DFT results

FrBiBr6 (space group R-3) | mBEEF | formation energy per atom -0.9 eV per atom
tetragonal LaIr2Zn2B (space group P4/mmm) | DFT (PBEsol) | formation energy per atom -0.5 eV per atom
tetragonal Sr2ZnS2F2 (space group P-4m2) | SevenNet-l3i5 (machine-learned potential) | formation energy per atom -2.5 eV per atom
orthorhombic ordered AlP0.2As0.2Sb0.6 (space group Imm2) | r2SCAN+D4 (remark: doubtful: it includes the strain energy of another functional's geometry) | formation energy per atom -0.4 eV per atom
rhombohedral NaAgF6 (space group R-3) | r2SCAN+rVV10 (remark: doubtful: it includes the strain energy of another functional's geometry) | formation energy per atom -1.5 eV per atom
cubic Cs2RuBr6 (space group Fm-3m) | SevenNet-l3i5 (machine-learned potential) | formation energy per atom -1.1 eV per atom
rhombohedral LuInB2O6 (space group R-3) | MACE-MPA-0 (machine-learned potential) | formation energy per atom -2.8 eV per atom
rhombohedral ordered Mg0.2Cd0.2Zn0.6O (space group R3m) | DFT (PBEsol) | formation energy per atom -1.6 eV per atom
orthorhombic Ga5Sb3Te3 (space group Pmm2) | DFT (PBEsol) | formation energy per atom -0.2 eV per atom
Mg4Cu3AgAl4 (space group P2/m) | DFT (r2SCAN) | formation energy per atom -0.2 eV per atom
cubic Rb2PdH6 (space group Fm-3m) | r2SCAN+D3(BJ)-ATM | formation energy per atom -0.3 eV per atom
Sr2ScRuO6 (space group Fm-3m) | MACE-MPA-0 (machine-learned potential) (remark: not the ground state) | formation energy per atom -2.6 eV per atom
Hf3NbAl2C2 (space group P3m1) | r2SCAN+SOC | formation energy per atom -0.8 eV per atom
cubic TaRh7 (space group Fm-3m) | hybrid DFT (HSE06) | formation energy per atom -0.3 eV per atom
monoclinic Sc2InTe2S2 (space group C2/m) | RPA@r2SCAN (remark: doubtful: it includes the strain energy of another functional's geometry) | formation energy per atom -1.3 eV per atom
trigonal Sn3TeSe5 (space group P3m1) | r2SCAN+D3(BJ) | formation energy per atom -0.4 eV per atom
rhombohedral ordered Cd0.8Hg0.2S (space group R3m) | DFT (r2SCAN) | formation energy per atom -0.7 eV per atom
LaSc2O4I (space group P4/mmm) | DFT (LDA) (remark: doubtful: the cell isn't fully relaxed) | formation energy per atom -3.4 eV per atom
cubic HfRhPdSn (space group F-43m) | r2SCAN-L | formation energy per atom -0.7 eV per atom
tetragonal ordered Ti2Sn0.5Ge0.5AsTe2 (space group I-42m) | DFT (LDA) | formation energy per atom -0.6 eV per atom
orthorhombic VHf2NbC4 (space group Cmmm) | DFT (PBEsol) | formation energy per atom -0.7 eV per atom
hexagonal NaZnP (space group P63/mmc) | DFT (LDA) | formation energy per atom -0.4 eV per atom
orthorhombic ordered Mg0.25Zn0.75S0.25Te0.75 (space group Amm2) | LAK (remark: doubtful: it includes the strain energy of another functional's geometry) | formation energy per atom -0.7 eV per atom
ZrAuZn2 (space group P4/mmm) | OFR2 | formation energy per atom -0.3 eV per atom
C15 LaPt2 (space group Fd-3m) | r2SCAN+rVV10 | formation energy per atom -1.2 eV per atom
tetragonal Ga2CO (space group P-4m2) | DFT (PBEsol) | formation energy per atom -0.6 eV per atom
tetragonal Cu2MgCl4 (space group P-42m) | DFT (r2SCAN) | formation energy per atom -1.2 eV per atom
ZnS (space group P42/mnm) | PBEsol+D3(BJ) | formation energy per atom -0.8 eV per atom; vs experiment: ZnS (sphalerite, F-43m): formation enthalpy = -202.9 kJ/mol (298 K)
monoclinic InAl2AsPSb (space group C2) | DFT (PBEsol) | formation energy per atom -0.3 eV per atom
TiPdPt (space group P63/mmc) | DFT (LDA) | formation energy per atom -0.8 eV per atom
trigonal MgLaCu2Ge2 (space group P-3m1) | SevenNet-l3i5 (machine-learned potential) | formation energy per atom -0.5 eV per atom
rhombohedral PbGe4SiN8 (space group R3m) | PET-OMat-S (machine-learned potential) | formation energy per atom 0.2 eV per atom